Within r2SCAN, AlAgSO5 in C2/c is found to have a D_calc of 4.612 g/cc, an average nearest-neighbour interatomic distance of 1.650 Å, a lattice constant a of 6.794 Å, a unit cell dimension b of 8.594 Å, a c of 6.680 Å and an angle β between the conventional lattice vectors a and c of 114.3 °.
Within r2SCAN, SrCa2Mg6Sb6 in P-31m is found to have a D_calc of 3.961 g/cc, an average nearest-neighbour interatomic distance of 2.931 Å, a lattice constant a of 8.112 Å, a c of 7.680 Å, an average nearest-neighbor distance around Ca (CN = 6) of 3.307 Å and an average nearest-neighbor distance around Sr (CN = 6) of 3.343 Å.
Within r2SCAN, the Cu-Mg-Al compound Cu6MgAl in Fm-3m is found to have a D_calc of 7.213 g/cc, an average nearest-neighbour interatomic distance of 2.601 Å, a lattice constant a of 7.358 Å and an average Cu-site bond length (12 nearest neighbors) of 2.601 Å.
Within r2SCAN, Ga2Cs2SeTe3 in C2 is found to have a D_calc of 4.688 g/cc, an average nearest-neighbour interatomic distance of 2.818 Å, a unit cell dimension b of 8.210 Å, a c of 8.020 Å, an angle β between the conventional lattice vectors a and c of 129.2 ° and an average Cs-site bond length (4 nearest neighbors) of 3.759 Å.